DFT results

half-Heusler MnPtSn by MACE-MPA-0 (a learned potential that was trained on PBE), at its own relaxed structure and not DFT's → formation enthalpy -0.35 eV atom⁻¹
cubic boron antimonide by RPBE → calculated E_gap 0.81 eV